Calculated properties

r2SCAN meta-GGA predicts that TaVCuPtPd12 (Immm) has a mass per unit volume of 12.48 g cm⁻³, a mean nearest-neighbour (NN) spacing of 2.696 Å, a unit cell dimension a of 7.659 Å, a b of 7.807 Å, a cell length c of 7.864 Å and a mean V–neighbor distance (12 nearest neighbors) of 2.725 Å.

DFT (PBEsol) gives WLuN3 (C2/c, no. 15) a V/N of 14.5 A^3/atom.

DFT (PBEsol) gives the point defect Ge_{Ga} in GaZnIr2 (Fm-3m, no. 225) (1 in 8) a ΔE_sub of 0.17 eV.

TM predicts that Sn6Y18PTe11 (C2, no. 5) has a density of electronic states g(E) within roughly 0.4 eV on either side of the Fermi level of 0.305 states/eV per atom.

DFT (PBEsol) gives the (110) Pt5Co4Fe surface (Pmmm, no. 47) (4.3 Å film) (remark: doubtful) a spin polarisation of the electronic states near the Fermi level of -58.58 %.

r2SCAN meta-GGA gives the point defect Va_{Pd}^{×} in PdMg5 (P4/mmm, no. 123) (24-atom cell) a density of electronic states g(E) within roughly 0.4 eV on either side of the Fermi level of 0.355 states/eV per atom.

MACE-MPA-0 (machine-learned potential) gives the point defect Va_{Ba}^{×} in Rh2BaB2 (I4/mmm, no. 139) (25-atom cell, from the pure elements) a formation energy E_f of 2.35 eV.

HSE06 hybrid DFT predicts that the (11-20) surface of Sr3Bi2 (P-3m1) (5.6 Å film) has an ionisation energy of 3.51 eV.

WC predicts that La2Pt8NiPd (P-6m2) has a ΔH_f of -0.69 eV per atom.

DFT (PBEsol) gives RuAsSe (P21/c, no. 14) a V/N of 17.3 A^3/atom.

DFT (PBEsol) predicts that the (110) Ru5NbSi4 surface (P4/mmm, no. 123) (8.2 Å film) has a surface energy of 2.27 J m⁻².

PBEsol+D3 gives the (010) CdMgSSe surface (Pmc21, no. 26) (21.5 Å film) a conduction band minimum below the vacuum level of 4.22 eV.

DFT (PBEsol) gives GaSc3Y2N6 (C2/m, no. 12) a V/N of 12.0 A^3/atom.

optB88-vdW predicts that the (110) OsLaRb2O6 surface (Fm-3m, no. 225) (6.0 Å film) has a density of electronic states g(E) within roughly 0.2 eV on either side of the Fermi level of 0.450 states/eV per atom.

r2SCAN meta-GGA predicts that the point defect Hf_{Y} (next to 12 Si) in RhY2Si3 (P63/mmc, no. 194) (1 in 8) has a unit cell dimension a of 8.115 Å, a cell length c of 7.810 Å, an average distance from the dopant site to its 12 nearest neighbors of 3.019 Å and a volumetric strain based on volume per atom of -2.541 %.

HSE06 hybrid DFT gives the (11-20) surface of CuSe2 (P63/mmc) (9.5 Å film) a density of electronic states g(E) within roughly 0.2 eV on either side of the Fermi level of 0.420 states/eV per atom.

TM predicts that a neutral Pb vacancy in PbPdO2 (Imma) (32-atom cell, from the pure elements) (remark: doubtful: it includes the strain energy of another functional's geometry) has a formation energy E_f of 3.47 eV.

HSE06 hybrid DFT predicts that the point defect I_{S} (site 1 of 6) in In2Na2SiS6 (Cc, no. 9) (1 in 24) has a calculated largest energy gap near the Fermi level of 2.164 eV, a calculated HOMO-LUMO energy gap ΔE_HL of 0.765 eV, a cell spin magnetic moment of 1 μ_B and a highest spin moment of any atom of 0.255 μ_B. As measured, undoped In2Na2SiS6 (monoclinic, Cc) has a band gap of 3.27 eV.

r2SCAN meta-GGA gives the (10-10) BiPbK surface (P63mc, no. 186) (12.0 Å film) a calculated E_gap of 0.00 eV.

r2SCAN meta-GGA predicts that the point defect Ge_{i}^{×} in Sr3GeO (Imma, no. 74) (30-atom cell) has a largest displacement magnitude among host-lattice atoms of 1.194 Å.

DFT (PBEsol) predicts that the point defect Ag_{Ni} (next to 10 Cu and 2 Ni) in Cu7Ni5 (C2/m, no. 12) (1 in 15) has a ΔE_sub of 0.45 eV.

HSEsol predicts that the (100) AlGa3La surface (I4mm, no. 107) (4.5 Å film) (remark: doubtful) has a density of electronic states g(E) within roughly 0.2 eV on either side of the Fermi level of 0.614 states/eV per atom.

SevenNet-0 (machine-learned potential) gives the (010) Hf3PTe3 surface (P21/m, no. 11) (5.7 Å film) a surface energy of 0.84 J m⁻².

r2SCAN meta-GGA predicts that the (101) surface of BaBe2N2 (I4/mcm) (7.0 Å film) has a surface energy of 1.06 J m⁻².

DFT (PBEsol) predicts that InCo (P6/mmm, no. 191) has a density of electronic states g(E) within roughly 0.2 eV on either side of the Fermi level of 1.321 states/eV per atom, a spin polarisation of the electronic states near the Fermi level of -69.08 % and a highest spin moment of any atom of 0.983 μ_B.

DFT-LDA gives the point defect Va_{Pu}^{×} in cubic Laves phase Ru2Pu (24-atom cell) a density of electronic states g(E) within roughly 0.4 eV on either side of the Fermi level of 2.182 states/eV per atom, a spin polarisation of the electronic states near the Fermi level of 56.23 %, a cell spin magnetic moment of 26.7 μ_B and a highest spin moment of any atom of 4.412 μ_B.

DFT-LDA predicts that Pb substituting for Bi (next to 4 Se and 2 Te) in Bi3TeSe3 (P21/m) (1 in 12) (remark: doubtful: it includes the strain energy of another functional's geometry) has a ΔE_sub of -0.45 eV.

TPSS gives the point defect Sb_{W} in huanzalaite (magnesium tungstate) (1 in 4) a cell spin magnetic moment of 1 μ_B and a highest spin moment of any atom of 0.266 μ_B.

r2SCAN meta-GGA gives Sc3RuCoAl4 (P-6) a density of electronic states g(E) within roughly 0.4 eV on either side of the Fermi level of 0.535 states/eV per atom.

r2SCANh gives the point defect Mo_{Ni}^{×} in MoNiF6 (R-3, no. 148) (32-atom cell) a calculated largest energy gap near the Fermi level of 0.970 eV, a calculated HOMO-LUMO energy gap ΔE_HL of 0.000 eV, a cell spin magnetic moment of 0.000 μ_B and a highest spin moment of any atom of 2.560 μ_B.

r2SCAN+D3(BJ) gives the point defect Va_{W}^{×} (site 3 of 3) in W3NbS5Se3 (P3m1, no. 156) (36-atom cell) a density of electronic states g(E) within roughly 0.4 eV on either side of the Fermi level of 0.361 states/eV per atom.

DFT-LDA predicts that AuAg (P-6m2) has a density of electronic states g(E) within roughly 0.4 eV on either side of the Fermi level of 0.289 states/eV per atom.